{"compound": "NbSiC2", "space_group": "P3m1", "system": "(11-20) surface, 6.4 Å film", "method": "r²SCAN", "remark": "doubtful: it includes the strain energy of another functional's geometry", "surface energy [J/m²]": 2.03}
{"compound": "Al2SbP", "space_group": "Cm", "method": "PBE", "mean electronic relative permittivity": 10.43, "long-wavelength refractive index (mean over directions)": 3.229}